DFT results

1. monoclinic Sc$_{9}$Al$_{2}$InN$_{12}$ (C2/m): GGA-PBE (remark: doubtful: it includes the strain energy of another functional's geometry) energy of mixing from Sc3InN4 and Sc3AlN4 in the R-3m structure 12.44 meV/atom